First-principles data

ωB97M-V/SMD//B3LYP-D4 run on the second intermediate in the aqueous oxidation of the In-As bond of In(OH)2(H2O)-AsH2 (a cluster model of InAs) by H2O2, 4 further explicit waters, etchant at 1 mol/L, multistep oxidation; at this point: with the bond whole and no new group other than water on the metal after the oxidant has split finished: Wiberg bond index of the In–As bond to the leaving group = 0.47, q_IAO(central In) = 1.47 e, IAO charge on the leaving As = 0.75 e